Calculated properties

[a collision-limit estimate on PBE0-D3(BJ)] gas-phase reaction SiH3(GeH3) → SiH3 + GeH3 (remark: not checked against measurements): maximum possible log10 k∞ at 200 °C, k∞ in s⁻¹ = -14.9, maximum possible log10 k∞ at 300 °C, k∞ in s⁻¹ = -9.2, maximum possible log10 k∞ at 400 °C, k∞ in s⁻¹ = -5.3
[RPA@PBEsol//r2SCAN+rVV10] AlMe2Cl adsorbed on θ-TaN(0001), with a full layer of NH in the places of the next N, coverage 1.12 per nm², intact (remark: not checked against measurements; an idealized termination; counts from the monomer, though the vapour can be largely dimers): adsorbate binding energy E_b (more negative = stronger binding) = -0.97 eV
[HSE06-D3//r2SCAN+rVV10] OH adsorbed on hydroxylated α-Al2O3(0001), with 15.3 bridging OH per nm², coverage 0.73 per nm², intact (remark: not checked against measurements; at best metastable, as a reacted form is lower in r2SCAN+rVV10): adsorbate binding energy E_b (more negative = stronger binding) = -0.53 eV
[CCSD(T)//ωB97X-D3(BJ)] the gas-phase dissociative ionization e⁻ + AlMe(NHMe) → AlMe + NHMe⁺ (rearranged) + 2 e⁻ (remark: not checked against measurements): thermochemical threshold at 0 K = 8.61 eV
[r2SCAN] hexagonal wurtzite GaN with compensating cation and N vacancies at sublattice site fractions of 4.17% and 4.17% respectively, stress-free, Ga46N46 cell, uniform polarization reversal through the layered hexagonal structure (remark: the same calculation in r2SCAN+rVV10 missed its lab check; real films switch at far lower fields): intrinsic E_c from the steepest slope of the path (forward) = 39.4 MV/cm, intrinsic coercive field from max. dE/dP along the path, backward switching = 39.4 MV/cm
[r2SCAN] amorphous mixed oxide of indium, gallium and zinc in the atomic proportions 1:1:2, O atom (bonded to 1 In, 1 Ga and 2 Zn; 3.96 Å from the defect) at interstitial H (charge -1; as H on metal; nearest metals Ga at 1.7 Å, In at 1.9 Å, Zn at 2.7 Å, In at 3.1 Å and Zn at 3.2 Å) (remark: not checked against measurements; a learned potential made the glass; usually not the lowest form at this charge; without the cell's charged background, about 0.2 eV higher per unit of positive charge; with the core hole its sign may differ): initial-state contribution to the O 1s binding energy shift from the average over O atoms in the defect-free film = -0.38 eV, O 1s BE shift (initial state only, same atom, defective minus pristine) = 0.33 eV
[r2SCAN ΔSCF on r2SCAN+rVV10 geometries] bare TiN(100), C atom (bonded to H, N and 2 C; one of 2 alike) of intact adsorbed SiH3(NiPr2), coverage 0.86 per nm² (remark: not checked against measurements; the hole is probably overscreened in this small cell): core-level C 1s binding-energy shift (relative to C bonded to H, N and 2 C in gaseous SiH3(NiPr2), after adding the adsorbate-free surface's work function) = -1.91 eV, final-state (screening) part of the C 1s shift (relative to C bonded to H, N and 2 C in gaseous SiH3(NiPr2), after adding the adsorbate-free surface's work function) = -1.65 eV
[r2SCAN+rVV10] HfO₂ (polar orthorhombic, Pca2_1) co-doped with Gd on 6.25% and Si on 3.12% of cation sites, with charge-compensating vacancies on 1.56% of the O sublattice, stress-free, one quasi-random Hf29Gd2SiO63 cell, uniform polarization reversal through the tetragonal structure: average anion displacement relative to the cations = 0.492 angstrom, effective charge of an anion over its travel = -1.95 e